crystal; symmetry; case; theory; remark; result
Zr2Al; I4/mcm; -; r2SCAN with spin–orbit coupling + Boltzmann transport; "the same calculation in r2SCAN missed its lab check; the mean free path is too short for Boltzmann transport to be reliable"; "ρ_a(295 K), phonon-limited 52.6 μΩ·cm; electron-phonon resistivity at 295 K along [001] 31.9 μΩ·cm; direction-averaged phonon-limited resistivity at 295 K 43.3 μΩ·cm"
Cu3Al; Pmmn; axes a < c < b; r2SCAN + Boltzmann transport with electron-phonon scattering; this method missed its lab check; "ρ_a(295 K), phonon-limited 3.47 μΩ·cm; electrical resistivity due to phonon scattering at 295 K, current along b 5.18 μΩ·cm; electron-phonon resistivity at 295 K along [001] 5.16 μΩ·cm; phonon-limited electrical resistivity at 295 K from the direction-averaged conductivity 4.44 μΩ·cm; carrier mean free path of the electrons at 295 K, as the ρλ product over the electron-phonon resistivity 17.2 nm"
Heusler ScNi2Sn; Fm-3m; -; RPBE + Boltzmann transport with electron-phonon scattering; the same calculation in r2SCAN missed its lab check; "resistivity due to electron-phonon scattering at 295 K 43.4 μΩ·cm; carrier mean free path of the electrons at 295 K, as the ρλ product over the electron-phonon resistivity 2.92 nm"
HfIr3; Pm-3m; -; r2SCAN + Boltzmann transport; this method missed its lab check; "resistivity due to electron-phonon scattering at 295 K 10.5 μΩ·cm; resistivity due to electron-phonon scattering at 373 K 13.5 μΩ·cm; resistivity due to electron-phonon scattering at 673 K 24.6 μΩ·cm"
CaCu5-type SrCu5; -; -; RPBE + Boltzmann transport; the same calculation in r2SCAN missed its lab check; "ρ_a(295 K), phonon-limited 13.1 μΩ·cm; electron-phonon resistivity at 295 K along [001] 5.87 μΩ·cm; direction-averaged phonon-limited resistivity at 295 K 9.29 μΩ·cm"
Ti-Re compound TiRe; Pm-3m; -; PBEsol + Boltzmann transport with electron-phonon scattering; the same calculation in r2SCAN missed its lab check; "resistivity due to electron-phonon scattering at 295 K 5.33 μΩ·cm; carrier mean free path of the electrons at 295 K, as the ρλ product over the electron-phonon resistivity 11.6 nm"
Li-Rh-Al compound Li2RhAl; F-43m; -; r2SCAN with spin–orbit coupling + Boltzmann transport; the same calculation in r2SCAN missed its lab check; "resistivity due to electron-phonon scattering at 295 K 7.53 μΩ·cm; resistivity due to electron-phonon scattering at 373 K 9.89 μΩ·cm; resistivity due to electron-phonon scattering at 673 K 18.7 μΩ·cm"
D022 TaPd3; I4/mmm; -; RPBE + Boltzmann transport; the same calculation in r2SCAN missed its lab check; "ρ_a(295 K), phonon-limited 9.69 μΩ·cm; electron-phonon resistivity at 295 K along [001] 14.1 μΩ·cm; direction-averaged phonon-limited resistivity at 295 K 10.8 μΩ·cm"
beta-tantalum hemihydride; C222; axes a < b < c; r2SCAN + Boltzmann transport with electron-phonon scattering; this method missed its lab check; "ρ_a(295 K), phonon-limited 10.8 μΩ·cm; electrical resistivity due to phonon scattering at 295 K, current along b 12.4 μΩ·cm; electron-phonon resistivity at 295 K along [001] 12.2 μΩ·cm; phonon-limited electrical resistivity at 295 K from the direction-averaged conductivity 11.8 μΩ·cm; carrier mean free path of the electrons at 295 K, as the ρλ product over the electron-phonon resistivity 7.77 nm"
Heusler LuPd2In; Fm-3m; -; PBEsol + Boltzmann transport with electron-phonon scattering; the same calculation in r2SCAN missed its lab check; "resistivity due to electron-phonon scattering at 295 K 15.8 μΩ·cm; carrier mean free path of the electrons at 295 K, as the ρλ product over the electron-phonon resistivity 6.32 nm"
half-Heusler MgPdSb; -; -; r2SCAN + Boltzmann transport; this method missed its lab check; "resistivity due to electron-phonon scattering at 295 K 10.3 μΩ·cm; resistivity due to electron-phonon scattering at 373 K 13.1 μΩ·cm; resistivity due to electron-phonon scattering at 673 K 24.0 μΩ·cm"
fluorite-type niobium dihydride; -; -; RPBE + Boltzmann transport with electron-phonon scattering; the same calculation in r2SCAN missed its lab check; "resistivity due to electron-phonon scattering at 295 K 12.5 μΩ·cm; carrier mean free path of the electrons at 295 K, as the ρλ product over the electron-phonon resistivity 6.62 nm"
L12 NbRu3; Pm-3m; -; PBEsol + Boltzmann transport with electron-phonon scattering; the same calculation in r2SCAN missed its lab check; "resistivity due to electron-phonon scattering at 295 K 11.9 μΩ·cm; carrier mean free path of the electrons at 295 K, as the ρλ product over the electron-phonon resistivity 3.99 nm"
Au-In compound Au3In; Pmmn; with the a axis shorter than b; RPBE + Boltzmann transport; the same calculation in r2SCAN missed its lab check; "ρ_a(295 K), phonon-limited 11.1 μΩ·cm; electrical resistivity due to phonon scattering at 295 K, current along b 14.4 μΩ·cm; electron-phonon resistivity at 295 K along [001] 15.8 μΩ·cm; direction-averaged phonon-limited resistivity at 295 K 13.5 μΩ·cm"
body-centered tetragonal indium metal; -; -; r2SCAN + Boltzmann transport with electron-phonon scattering; -; "ρ_a(295 K), phonon-limited 9.81 μΩ·cm; electron-phonon resistivity at 295 K along [001] 10.5 μΩ·cm; phonon-limited electrical resistivity at 295 K from the direction-averaged conductivity 10.0 μΩ·cm; carrier mean free path of the electrons at 295 K, as the ρλ product over the electron-phonon resistivity 7.37 nm"
Nb3Au2; I4/mmm; -; r2SCAN + Boltzmann transport with electron-phonon scattering; this method missed its lab check; "ρ_a(295 K), phonon-limited 26.2 μΩ·cm; electron-phonon resistivity at 295 K along [001] 37.8 μΩ·cm; phonon-limited electrical resistivity at 295 K from the direction-averaged conductivity 29.2 μΩ·cm; carrier mean free path of the electrons at 295 K, as the ρλ product over the electron-phonon resistivity 4.21 nm"